First-principles data

- Au$_4$Ag$_2$ZnCd (space group #139): TM density of states within about 0.4 eV of the Fermi energy 0.287 states/eV per atom
- La$_3$Bi$_6$SbAs$_2$ (space group #12), biaxial ε$_∥$ = +0.5%, (010) plane: MVS density of states within about 0.4 eV of the Fermi energy 0.549 states/eV per atom
- Ta$_3$W$_2$Mo (space group #65): r²SCAN+SOC density of states within about 0.4 eV of the Fermi energy 0.659 states/eV per atom, ΔE$_{mix}$ vs. Cmmm W$_5$Mo and Cmmm Ta$_5$Mo -117.6 meV atom⁻¹
- NaLi$_2$Se$_9$ (space group #44): LDA density of states within about 0.4 eV of the Fermi energy 0.274 states/eV per atom
- SrMgCdSn2 (space group F222): PBEsol density of states within about 0.4 eV of the Fermi energy 0.384 states/eV per atom, highest Γ-point phonon frequency of the simulation cell 215.2 cm⁻¹
- V$_3$Mo (space group #12): SOGGA density of states within about 0.4 eV of the Fermi energy 1.220 states/eV per atom
- Hf2ZrIr6Pt3 (space group C2/m), -0.75% biaxial strain in the (001) plane: LDA density of states within about 0.4 eV of the Fermi energy 0.524 states/eV per atom
- Pd$_4$Ge (space group #10): revTPSS density of states within about 0.4 eV of the Fermi energy 0.516 states/eV per atom
- Pd$_5$Cd (space group #10): OFR2 density of states within about 0.4 eV of the Fermi energy 1.035 states/eV per atom
- VAu$_5$ (space group #10), biaxial ε$_∥$ = +1.5%, (001) plane: vdW-DF-cx density of states within about 0.4 eV of the Fermi energy 0.701 states/eV per atom, largest on-site spin moment 2.317 Bohr magnetons
- NiPt$_5$Cu$_4$Ga$_2$ (space group #12): r²SCAN density of states within about 0.4 eV of the Fermi energy 0.411 states/eV per atom
- Ag$_2$PbSeTe$_2$ (space group #36): LDA density of states within about 0.4 eV of the Fermi energy 0.566 states/eV per atom
- CuWSe$_4$ (space group #13): PBEsol (remark: doubtful) density of states within about 0.4 eV of the Fermi energy 0.578 states/eV per atom
- Nb$_3$WS$_8$ (space group #166): r²SCAN+D3(BJ) density of states within about 0.4 eV of the Fermi energy 0.500 states/eV per atom, highest Γ-point phonon frequency of the simulation cell 408.8 cm⁻¹
- tetragonal MnN, (001)-plane biaxial strain: +2.4%, cell clamped out of plane: rev-vdW-DF2+SOC density of states within about 0.4 eV of the Fermi energy 0.446 states/eV per atom, largest on-site spin moment 3.239 Bohr magnetons, largest orbital moment magnitude on any atom 0.004 Bohr magnetons [experiment: unstrained MnN (θ, tetragonally distorted rocksalt, I4/mmm): ordered moment = 3.3 μB (for Mn, 298 K, neutron powder diffraction)]
- Au$_6$In (space group #12): HISS density of states within about 0.4 eV of the Fermi energy 0.237 states/eV per atom
- Zr2Mo3Cr (space group R-3m): PBEsol density of states within about 0.4 eV of the Fermi energy 0.702 states/eV per atom, highest Γ-point phonon frequency of the simulation cell 339.4 cm⁻¹
- Ca$_2$NiPd (space group #71): r²SCAN density of states within about 0.4 eV of the Fermi energy 0.433 states/eV per atom
- Ca2La2Al3GaSi4 (space group Cm): r²SCAN density of states within about 0.4 eV of the Fermi energy 0.406 states/eV per atom, highest Γ-point phonon frequency of the simulation cell 459.2 cm⁻¹, ΔE$_{mix}$ vs. P$\bar{3}$m1 CaLaAl$_2$Si$_2$ and P$\bar{3}$m1 CaLaGa$_2$Si$_2$ 0.883 meV atom⁻¹
- ZrTiTa2Si2 (space group I4mm): r²SCAN+SOC density of states within about 0.4 eV of the Fermi energy 0.519 states/eV per atom
- BaCdSn (space group Cmcm): HSE06 density of states within about 0.4 eV of the Fermi energy 0.205 states/eV per atom
- Bi$_2$O$_2$Te (space group #139): WC density of states within about 0.4 eV of the Fermi energy 0.072 states/eV per atom
- Mo$_2$Sn$_3$Pb (space group #42): r²SCAN density of states within about 0.4 eV of the Fermi energy 0.465 states/eV per atom, highest Γ-point phonon frequency of the simulation cell 212.3 cm⁻¹, ΔE$_{mix}$ vs. I4/mcm MoSn$_2$ and I4/mcm MoPb$_2$ 10.81 meV atom⁻¹
- Ge$_2$SSe$_3$ (space group #2): r²SCAN+rVV10 density of states within about 0.4 eV of the Fermi energy 0.291 states/eV per atom